Simulation summary

When a 2D form of WMoS2Te2 is calculated with rev-vdW-DF2 (remark: doubtful), the direction-averaged hole mass mh (harmonic mean) is 0.573 m_0.
We ran DFT (LDA) on caesium calcium hydride (#221) and found that its direction-averaged hole mass mh (harmonic mean) is 0.691 m_0.
When HfZr3O8 (Immm) is calculated with DFT-PBE, the direction-averaged hole mass mh (harmonic mean) is 1.967 m_0, the Voigt–Reuss–Hill shear modulus is 94.66 GPa, the modulus of elasticity (Hill average) is 245.0 GPa, the Poisson's ratio (Hill) is 0.294 and the speed of sound (longitudinal, polycrystalline) is 7.255 km/s.
We ran DFT-r2SCAN on Mg5Zn2O7 (#71) and found that its direction-averaged hole mass mh (harmonic mean) is 1.586 m_0.
We ran DFT-PBE on YScAlN3 (#12) (at a pressure of 1.5 GPa) and found that its direction-averaged hole mass mh (harmonic mean) is 0.409 m_0.
We ran DFT-r2SCAN on YLuAl2O6 (#164) (biaxial ε∥ = -1%, (10-10) plane) and found that its direction-averaged hole mass mh (harmonic mean) is 1.266 m_0, its ΔE vs. the undeformed cell is 2.423 meV atom⁻¹ and its mean in-plane stress (negative in compression) is -3.106 GPa.
We ran DFT (LDA) on Ca3SO6 (P21/m) and found that its direction-averaged hole mass mh (harmonic mean) is 1.144 m_0.
When Ga2AlP2As (#156) is calculated with PBEsol+D3(BJ), the direction-averaged hole mass mh (harmonic mean) is 0.200 m_0.
We ran DFT-PBE on AgCu5I6 (Pm) (+1.5% uniaxial strain along [010]) and found that its direction-averaged hole mass mh (harmonic mean) is 0.438 m_0, its ΔE vs. the undeformed cell is 0.726 meV atom⁻¹ and its applied uniaxial stress (σ > 0 for tension) is 0.542 GPa.
We ran DFT-PBE on Ti3Si3N8 (#6) and found that its direction-averaged hole mass mh (harmonic mean) is 1.274 m_0.
When ferroelectric LN (#161) (-3% [1-100] uniaxial strain) is calculated with DFT-r2SCAN, the direction-averaged hole mass mh (harmonic mean) is 1.880 m_0, the ΔE vs. the undeformed cell is 5.592 meV atom⁻¹ and the applied uniaxial stress (σ > 0 for tension) is -5.754 GPa.
When BiAlO3 (#160) (+1.5% (0001) biaxial strain, out-of-plane dimension fixed) is calculated with DFT (LDA), the direction-averaged hole mass mh (harmonic mean) is 1.394 m_0, the ΔE vs. the undeformed cell is 6.543 meV atom⁻¹ and the mean in-plane stress (negative in compression) is 6.259 GPa.